Simulation summary

1. LaF₃(0001) slab, ligand transfer F* + SiF2Cl2 → Cl* + SiF3Cl, which hands Cl to a top La atom (originally bonded to 9 F), 1.33 nm² surface cell: HSE06-D3(BJ)//r2SCAN+rVV10 (remark: r2SCAN+rVV10 missed its lab check on barriers; a higher saddle may lie on the way; a more strongly bound state lies off this path; other bonds change too) Ea,overall (largest rise from any state to a later one, incl. desorption) 0.50 eV
2. Pt(s) formation from PtF₆(g) and 3 N₂H₄(g) with 3 NHNH(g) and 6 HF(g) as by-products: RPBE//rev-vdW-DF2 (remark: this method missed its lab check, putting depositions too far uphill) reaction energy without zero-point or thermal corrections -4.86 eV, reaction free energy at 200 °C with each gas at 1 bar -8.68 eV, reaction free energy at 300 °C with each gas at 1 bar -9.38 eV, reaction free energy at 400 °C with each gas at 1 bar -10.08 eV
3. aqueous cleavage of the Si-O bond of Si-OH at a corner of the cage Si4O6, whose other corners bear H (a cluster model of SiO2) by HF2⁻, extra explicit waters: 3, etchant: 1 M, mechanism: associative: B3LYP-D4/C-PCM (remark: this method missed its lab check) increase in Gibbs energy at 25 °C across the pair of points setting the barrier in ωB97M-V 26.2 kJ/mol
4. near-interface Si dangling bond with three O back-bonds at SiO₂/Si-strained Si₀.₇₅Ge₀.₂₅(110), 4.3 Å into the amorphous SiO2 from interface 2, total charge 0, reaction: Si• + H2O → Si-OH + H: HSE (remark: one path at one site in one model; an end point may not be fully relaxed; r2SCAN's zero-point terms may not suit the hybrids; not checked against measurements) TS energy referenced to the separated reactants, neutral dangling bond and gas-phase H₂O 0.33 eV
5. beryllium-doped SiGe (F-43m) with a dopant concentration of 7.3×10²⁰ atoms/cm³ (3.12% of the silicon replaced), atomically ordered alloy, neutral dopants on a regular lattice, r2SCAN cell of the dopant-free crystal, SOC off: HSE06 on r2SCAN geometries (remark: not checked against measurements) Fermi-surface band velocity as a fraction of the undoped band's, corrected for folding by the dopant superlattice 1.01, fraction of spectral weight remaining in the unfolded band at the Fermi surface (FS) 83 %, Be contribution to the band at the Fermi level 4.6 %, wavefunction weight of the undoped band on the replaced atom at kF 1.3 %
6. (1̄11)-oriented monoclinic HfO₂ after surface hydroxylation (2.3 × 10¹⁴ terminal and 2.3 × 10¹⁴ bridging OH groups/cm²), C atom (bonded to 3 H and C; one of 6 alike) of intact adsorbed 2,2,6,6-tetramethyl-3,5-heptanedione (enol), at a coverage of 0.57/nm²: HSE06 ΔSCF on r2SCAN+rVV10 geometries (remark: not checked against measurements; at best metastable, as a reacted form is lower) core-level C 1s binding-energy shift (relative to C bonded to 3 H and C in gaseous Hthd, a mean over 6 such atoms) -0.24 eV
7. displacement of 3 H₂O from [La(C₂H₄NO₂)(H₂O)₈]²⁺(aq) by C₂H₄NO₂⁻(aq) to form [La(C₂H₄NO₂)₂(H₂O)₅]⁺(aq), ligand, in any protonation state: glycinate: ωB97M-V/C-PCM//B3LYP-D4 with no outer waters (remark: the same calculation in ωB97M-V/SMD missed its lab check) log10 of the stability constant at 25 °C 14.8
8. amorphous In-Zn-O with In:Zn = 1:5, Zn atom (bonded to 4 O; 3.97 Å from the defect) at interstitial H (charge -1; as H on metal; nearest metals Zn at 1.6 Å, Zn at 1.7 Å, Zn at 2.4 Å, Zn at 2.5 Å and In at 3.1 Å): r²SCAN (remark: such values missed their lab check; a learned potential made the glass; usually not the lowest form at this charge; the sign means little, as η is near 1) C_Q(⁶⁷Zn) -25.3 MHz, quadrupole asymmetry parameter η 0.90
9. bare (0001)-oriented slab of hexagonal La₂O₃, F atom (bonded to Mo; one of 3 alike) of intact adsorbed MoF6, at a coverage of 0.83/nm²: r2SCAN ΔSCF on r2SCAN+rVV10 geometries (remark: not checked against measurements; partly dissociated, with a bond stretched by over 18%; at best metastable, as a reacted form is lower; a bond of the surface opens; a little less sure, as it converged slowly) F 1s XPS chemical shift referenced to the F atom bonded to Mo in the free MoF₆ molecule -3.75 eV, F 1s BE shift due to final-state effects, referenced to F bound to Mo in MoF₆ vapor -1.29 eV
10. HfS₂ in P3̄m1, #164, 1T, uniaxial stress, tensile along [0001], other stress components fully relaxed: r2SCAN+rVV10 stored elastic energy at 12.5% elongation 19.5 meV atom⁻¹, stored elastic energy at 15% elongation 24.4 meV atom⁻¹
11. the reaction SiI2CH3* → SiICH3* + I* on Mo/Si-terminated tetragonal MoSi2(110): rev-vdW-DF2 (remark: not checked against measurements) ΔrE for separately adsorbed species 0.20 eV
12. grain-boundary diffusion of Si along the Σ11 (113)[11̄0] symmetric tilt boundary of fcc Al: GGA-PBEsol (remark: the same calculation in r2SCAN missed its lab check) segregation energy from the Al lattice interior, most stable bulk site as reference (negative = stable segregation) -0.11 eV
13. Si-N bond-breaking reaction in wet etching of silicon nitride by aqueous H₃PO₄ plus H₃O⁺ (cluster model Si(NH₂)₃-NHSiH₃), associative route in 1 M pre-associated etchant with 3 extra explicit solvent waters: ωB97M-V/C-PCM//B3LYP-D4 (remark: this method missed its lab check) G(INT3, adduct) − G(separated reactants) at 25 °C -106.8 kJ/mol, ΔG_TS4 relative to the sum of the isolated reactants (transfer of 2 H, T = 25 °C) -108.5 kJ/mol, relative Gibbs energy of TS5 (H transfer, 25 °C, separated reactants = 0) -115.3 kJ/mol, G(TS6, Si-N breaking) − G(separated reactants) at 25 °C -95.0 kJ/mol
14. N₂H₄* → NH₂NH* + H* on Cp-precovered Rh(111) (1.3 Cp/nm²), surface cell area 1.57 nm²: RPBE//rev-vdW-DF2 forward activation barrier from the adsorbed reactant 0.78 eV, reverse Ea relative to isolated adsorbed products 1.07 eV
15. bare Ni(111), ordered monolayer of the alkyne C12H5F17 (R-C≡CH → RCC* + ½ H2, R = 1H,1H,2H,2H-perfluorodecyl), 2.75 molecules per nm², 1 per cell: r2SCAN+rVV10 on rev-vdW-DF2 geometries (remark: this kind of calculation missed its lab check; such changes were mostly too negative) work-function modification Δϕ due to the coating 0.36 eV
16. Ag at the Σ5 (310)[001] symmetric tilt grain boundary in bcc W, substituting for W, 3.15 solute atoms per nm²: LAK + Landauer transport (remark: the same calculation in r2SCAN missed its lab check on pure metals' clean boundaries; may not be converged) impurity-induced excess boundary resistance (resistance × area) 0.7 fΩ m², area-specific resistance 1.98 fΩ m², R̄ 60.3 %, Landauer conductance per unit area 0.3043 ×10¹⁵ S/m²
17. P42/nmc tetragonal Hf₀.₇₅Zr₀.₂₅O₂ containing 6.25% silicon on the metal sites, cell and ions relaxed to zero stress, single Hf₂₃Zr₇Si₂O₆₄ SQS cell: GGA-PBEsol (remark: not checked against measurements; the tetragonal cell is distorted, and is tetragonal only on average; the cell is held, and may deform if free) tr(ε∞)/3 5.14
18. zircon-type HfO₄Si, silicon–vacancy complex (SiHf–VO), charge +1, spin 1/2, about Cs symmetry, nucleus: O with 1 Si at 1.59 Å and 1 Hf at 2.00 Å, 3.51 Å from the atom with the most spin, mean of 2 alike: r2SCAN on HSE06 geometries (remark: this charge is never the stable one) ¹⁷O quadrupolar coupling constant CQ -3.10 MHz, atomic spin population (Voronoi partitioning) 0.018 electrons
19. Si₂Ti in Cmcm, #63, interstitial sulfur atom (Sᵢ), alternative low-energy site, S coordinated by 2 Si and 3 Ti, 1.13 Å from the nearest ideal Si position, with host Si displaced off-lattice: RPBE on rescaled r2SCAN geometries (remark: not checked against measurements) ΔE without ZPE vs. the lowest-energy r2SCAN site (S next to 3 Si and 2 Ti) -0.01 eV
20. amorphous In-Zn oxide (In:Zn = 2:1), In atom (bonded to 5 O; 3.12 Å from the defect) at interstitial H (charge -1; as H on metal; nearest metals Zn at 1.7 Å, In at 1.9 Å, In at 2.7 Å, In at 3.1 Å and In at 3.2 Å): HSE06 on r2SCAN geometries (remark: such values missed their lab check, which had only other elements; a learned potential made the glass; usually not the lowest form at this charge) C_Q(¹¹⁵In) 56 MHz
21. Al(N(CH3)2)2(Me-amd) adsorbed on Al-terminated NiAl(100), Me-amd: N,N'-dimethylacetamidinate: optB88-vdW//rev-vdW-DF2 (remark: the same calculation in rev-vdW-DF2 missed its lab check) Ead (negative = bound) -4.16 eV, E_form using solid Al and CH₄, NH₃ and H₂ gases as references 2.14 eV
22. amorphous In-Ga-O with In:Ga = 1:5, nearest metal to an H on metal at interstitial H (charge -1): LAK on r2SCAN geometries (remark: such values missed their lab check; a learned potential made the glass; some sites include a lasting rearrangement of the glass; most sites probably have a lower form) mean absolute ⁷¹Ga quadrupolar coupling constant C_Q for the 4 GaO_5H_1 sites 16.4 MHz
23. ZrO₂ (polar orthorhombic Pca2₁) doped with Zn on 3.12% of the cation sublattice and charge-balanced by vacancies on 1.56% of O sites, (001) film biaxially strained by +2%, one Zr₃₁ZnO₆₃ SQS, P reversal in 32 f.u., lowest path found, path unconstrained: r2SCAN+rVV10 V‡ per cation site 35.00 Å^3, calculated E_gap (at the transition state) 4.07 eV
24. bare GaN(10-10), reaction ZnEt2 → ZnEt* + Et* (dissociative adsorption), 0.99 nm² supercell: r2SCAN+rVV10 (remark: crowded by its periodic images) ZPE correction to the pre-reaction adsorption energy -0.01 eV
25. Al₃Zr in I4/mmm, #139, Strukturbericht D0_23: r²SCAN (remark: not checked against measurements) bulk Sharvin conductance per unit area in the [11̄0] direction at 300 K 0.430 ×10¹⁵ S/m²
26. a-SiO₂ with 2.1 OSiMe3/nm² and 2.1 OH/nm², etch step (*O)3Si(OH) + HF(g) + H2O(g) → (*O)2SiF(OH) + *OH + H2O(g) (HF breaking the Si-O back bond, with H2O as the proton's relay), scission of the 1.61 Å bond at the Si with starting Si-O bonds of 1.60, 1.61, 1.62 and 1.65 Å, in-plane cell area 1.45 nm²: HSE06-D3(BJ)//r2SCAN+rVV10 (remark: not checked against measurements; one patch of a glass that a learned potential made; one site of one small amorphous model) pre-reaction coadsorption energy of the two molecules (negative values indicate binding) -1.11 eV, ΔE (separated reactants → separated products) 0.86 eV, E(separated products) − E(separated reactants) at the best site found -0.87 eV
27. clean Ge(001)-(2×1), reaction Bi (second layer) + Ge (top layer) → Bi (top layer) + Ge (second layer) (direct exchange between the top two layers; the two bonded atoms swap places directly, with no adatom or vacancy to help), 2.56 nm² surface cell: RPBE//r2SCAN+rVV10 (remark: not checked against measurements) ΔE_rxn -0.89 eV
28. IrSi in Pnma, #62, substrate-free layer, 0.83 nm thick, parallel to the (101) plane, 12 atomic layers thick, terminated on each side by Ir 0.21 Å above the next Si plane before relaxation, current in the [101̄] direction at 300 K: RPBE on rescaled r2SCAN geometries (remark: not checked against measurements; functionals differ widely on its moments) width-normalised Sharvin conductance GSh/W 3.79 G₀/nm, ballistic conductance per unit cross-sectional area 0.350 ×10¹⁵ S/m², specific ballistic conductance (G/A) divided by its bulk value 1.31, conductivity relative to bulk at the same constant relaxation time 1.58
29. bare Si0.5Ge0.5(100), with buckled dimers (p(2×2)), F atom (in F3S; bonded to S; F-S 1.60 Å) of reacted SF6 (split into F3S (on Ge), F (on Ge) and 2 × F (on Si)), coverage 0.82 per nm²: r2SCAN ΔSCF on r2SCAN+rVV10 geometries (remark: not checked against measurements; one random arrangement of the alloy; other products may be lower; less sure, as electrons probably drifted into a level that the hole pulls down) F 1s XPS chemical shift referenced to the F atom bonded to S in the free SF₆ molecule -3.83 eV, F 1s BE shift due to final-state effects, referenced to F bound to S in SF₆ vapor -3.05 eV
30. HfO₄Zr in Pc, #7, gallium–vacancy complex (GaHf–VO), O position, neighbour shell 2 Hf + 1 Zr averaging 2.11 Å, spin moment 1 μB at q = 0, 0 μB at q = -1: DD-r2SCAN (remark: one charge is never the lowest (negative U); one vibration describes it poorly; the host also self-traps holes; such barriers missed their lab check, and real ones can be far lower) classical activation energy for hole capture at charge -1, from the CC diagram 1.30 eV, Marcus barrier height for hole trapping at the defect with charge -1 0.64 eV
31. cubic O₃Y₂, substitutional chlorine on the oxygen site (ClO), charge -1, spin 1, about C1 symmetry, nucleus: Y with 6 O at 2.23 to 2.38 Å, 3.47 Å from the atom with the most spin: r2SCAN on HSE06 geometries (remark: hardly checked against measurements for such a metal; the orbital term is left out, and may be large; the isotropic part lacks core polarization) ⁸⁹Y isotropic hyperfine coupling constant -7.25 MHz, ⁸⁹Y uniaxial hyperfine constant (A∥ − a_iso)/2 -1.33 MHz
32. amorphous In-Ga oxide (In:Ga = 1:1), O atom (bonded to 2 In and 1 Ga; 2.63 Å from the defect) at an O vacancy with one H 3.2 Å away (charge -1; as H on metal; the missing O was bonded to 3 In and 1 Ga; the metals nearest to the vacant site are Ga at 1.7 Å, In at 1.8 Å, In at 2.5 Å, Ga at 3.6 Å and Ga at 3.7 Å): HSE06 on r2SCAN geometries (remark: such values missed their lab check; a learned potential made the glass; metals trap two of the electrons, and in HSE06 such forms are almost never as stable as charge +1) ¹⁷O quadrupolar coupling constant C_Q 5.74 MHz